Calculated properties

We ran DD-PBE0 on HSE06 geometries on the hydrogen-hydrogen pair (H$_{\mathrm{i}}$–H$_{\mathrm{i}}$) in theta-alumina (charge +1, spin 1/2, about C1 symmetry, nucleus: O with 1 H at 1.55 Å and 3 Al at 1.78 to 1.93 Å, 1.55 Å from the atom with the most spin) (remark: this charge is never the stable one) and found that its ¹⁷O Fermi contact term is -134 MHz, its electron–nuclear dipolar coupling constant T for ¹⁷O (A∥ = A$_{iso}$ + 2T) is -29.9 MHz, its ¹⁷O nuclear quadrupole coupling e²Qq/h is -0.83 MHz and its Voronoi atomic spin population ρ is 0.178 electrons.
When molybdenum incorporated on the zirconium sublattice (Mo$_{\mathrm{Zr}}$) in monoclinic zirconia (charge +1, spin 1/2, about C1 symmetry, nucleus: O with 3 Zr at 2.17 to 2.29 Å, 1 Mo at 2.19 Å and 1 O at 2.43 Å, 2.19 Å from the atom with the most spin) is calculated with PBEsol on HSE06 geometries, the ¹⁷O Fermi contact term is 1.24 MHz, the electron–nuclear dipolar coupling constant T for ¹⁷O (A∥ = A$_{iso}$ + 2T) is -2.28 MHz, the ¹⁷O nuclear quadrupole coupling e²Qq/h is -1.91 MHz and the Voronoi atomic spin population ρ is 0.011 electrons.
We ran DD-PBE0 on HSE06 geometries on Sc on Hf's site next to interstitial Cu in monoclinic HfO2 (space group P21/c) (charge +1, spin 1/2, about C1 symmetry, nucleus: O with 1 Cu at 1.91 Å, 2 Hf at 2.11 to 2.18 Å and 1 Sc at 2.21 Å, 1.91 Å from the atom with the most spin) and found that its ¹⁷O Fermi contact term is -41.1 MHz, its electron–nuclear dipolar coupling constant T for ¹⁷O (A∥ = A$_{iso}$ + 2T) is -16.1 MHz, its ¹⁷O nuclear quadrupole coupling e²Qq/h is -3.47 MHz and its Voronoi atomic spin population ρ is 0.090 electrons.
We ran r2SCAN on HSE06 geometries on the scandium-vacancy pair (Sc$_{\mathrm{Mg}}$–Vac$_{\mathrm{Mg}}$) in periclase (magnesium oxide) (charge 0, spin 1/2, about Cs symmetry, nucleus: O with 6 Mg at 2.08 to 2.14 Å, 2.94 Å from the atom with the most spin, mean of 2 alike) (remark: HSE06, which gave the structure, may spread the hole too far; in a test radical the isotropic part was over 25% off the all-electron value) and found that its ¹⁷O Fermi contact term is -3.71 MHz and its electron–nuclear dipolar coupling constant T for ¹⁷O (A∥ = A$_{iso}$ + 2T) is -5.76 MHz.
We ran r2SCAN on HSE06 geometries on the gallium-magnesium pair (Ga$_{\mathrm{Si}}$–Mg$_{\mathrm{Si}}$) in alpha-quartz silica (space group P3$_{2}$21, no. 154) (charge 0, spin 1/2, about C1 symmetry, nucleus: O with 1 O at 1.33 Å and 1 Si at 1.72 Å, 1.33 Å from the atom with the most spin) (remark: in a test radical the isotropic part was over 25% off the all-electron value) and found that its ¹⁷O Fermi contact term is -44.5 MHz and its electron–nuclear dipolar coupling constant T for ¹⁷O (A∥ = A$_{iso}$ + 2T) is -59.7 MHz.
When lithium incorporated on the gallium sublattice (Li$_{\mathrm{Ga}}$) in beta-gallium oxide (charge 0, spin 1, on the Ga site with 4 O at a mean 1.84 Å, about C1 symmetry, nucleus: O with 2 Ga at 1.89 to 2.01 Å and 1 Li at 1.94 Å, 2.98 Å from the atom with the most spin) is calculated with DD-PBE0 on HSE06 geometries, the ¹⁷O Fermi contact term is -30.0 MHz, the electron–nuclear dipolar coupling constant T for ¹⁷O (A∥ = A$_{iso}$ + 2T) is -64.2 MHz, the ¹⁷O nuclear quadrupole coupling e²Qq/h is -12.8 MHz and the Voronoi atomic spin population ρ is 0.844 electrons.
We ran DD-PBE0 on HSE06 geometries on the vacancy-vacancy pair (Vac$_{\mathrm{O}}$–Vac$_{\mathrm{O}}$) in rutile germanium dioxide (charge +1, spin 1/2, about C2h symmetry, nucleus: O with 3 Ge at 1.88 to 1.93 Å, 1.93 Å from the atom with the most spin, mean of 2 alike) and found that its ¹⁷O Fermi contact term is -3.51 MHz, its electron–nuclear dipolar coupling constant T for ¹⁷O (A∥ = A$_{iso}$ + 2T) is -0.74 MHz, its ¹⁷O nuclear quadrupole coupling e²Qq/h is 8.40 MHz and its Voronoi atomic spin population ρ is 0.002 electrons.